Computed values

Zr2ZnN (space group Cmcm) / HSE / volume per atom: 15.6 Å3/atom
Ni5Au2Rh4 (space group P-1) / GGA-PBEsol / volume per atom: 12.8 Å3/atom